compound & symmetry & case & functional & remark & result \\
\hline
MgZn4S3Se2 & R3m & +2.4% uniaxial strain along [1-100] & GGA-PBEsol & - & minimum optical phonon frequency ω_min at the Γ point (imaginary modes negative) 37.86 cm-1; average ε∞ 6.129; directionally averaged long-wavelength refractive index 2.476 \\
ordered Cd₀.₆Hg₀.₄Se & I4̄m2, no. 119 & +2% strain applied along the [100] axis & HSE12 & - & calculated Eg (direct) 0.955 eV; strain energy 1.698 meV per atom; axial stress under uniaxial loading (tensile positive) 0.943 GPa \\
CoPtRuTa & P2/m, no. 10 & - & HSEsol & - & density of electronic states g(E) within roughly 0.4 eV on either side of the Fermi level 0.305 states/eV per atom \\
CoNi & Pm3̄m, no. 221 & - & HISS & - & calculated bandgap energy 0.00 eV \\
Hf₂Sb & I4/mmm, no. 139 & - & PBEsol+SOC & - & calculated bandgap energy 0.00 eV \\
AgCuTi₂ & P4mm, no. 99 & - & MS-PBEl & - & calculated bandgap energy 0.00 eV \\
Au₂S₃Sn & Cc, no. 9 & - & HISS+SOC & - & electron effective mass 0.47 m_e \\
CrFe₂Ni & P4/mmm, no. 123 & under 2.5 GPa & GGA-PBEsol & doubtful & minimum optical phonon frequency ω_min at the Γ point (imaginary modes negative) 185.2 cm-1 \\
B-O₅V₂ & - & +3% shear deformation between [001] and [010] & N12 & - & strain energy 0.972 meV per atom; shearing stress (τ) 1.000 GPa \\
CZr₂ & Fd3̄m, no. 227 & at the lattice parameters of Ti₂C & r²SCAN & - & resistivity ρ at 300 K 26.1 μΩ·cm \\
In5P4Sb & I-4m2 & - & r²SCAN & - & hole effective mass (harmonic mean over directions) 0.119 m_e \\
HISeTi & R3m, no. 160 & - & DFT-LDA & - & hole effective mass (harmonic mean over directions) 2.325 m_e; modulus of rigidity (Hill average) 29.58 GPa; polycrystalline Young's modulus (Hill) 73.90 GPa; elastic stiffness constant C11 165.4 GPa; elastic stiffness constant C12 45.52 GPa \\
BiClS₂Sr & C2/m, no. 12 & - & HSE & - & calculated Eg (direct) 2.761 eV; hole effective mass (harmonic mean over directions) 2.713 m_e; modulus of rigidity (Hill average) 8.65 GPa; polycrystalline Young's modulus (Hill) 23.13 GPa; Voigt-Reuss-Hill Poisson ratio ν_VRH 0.338; vL (polycrystal) 2.819 km/s \\
AlGaHgSeTe₃ & P1, no. 1 & - & SevenNet-l3i5+D3(BJ) (machine-learned potential) & - & formation energy -0.36 eV/atom \\
AuIrMg₄Sn₂ & P6̄m2, no. 187 & - & PET-OMAD-S (machine-learned potential) & without LO-TO splitting & top zone-centre optical mode 302 cm-1 \\
ordered BaMg₀.₅Cd₀.₅Pt₂In & C222, no. 21 & - & r²SCAN & - & density of electronic states g(E) within roughly 0.4 eV on either side of the Fermi level 0.461 states/eV per atom; modulus of rigidity (Hill average) 22.26 GPa; polycrystalline Young's modulus (Hill) 61.08 GPa; highest Γ-point phonon frequency of the simulation cell 245.2 cm-1; mixing enthalpy with respect to I4̄m2 BaMgPt₂In and I4̄m2 BaCdPt₂In -2.772 meV per atom; Voigt-Reuss-Hill Poisson ratio ν_VRH 0.372 \\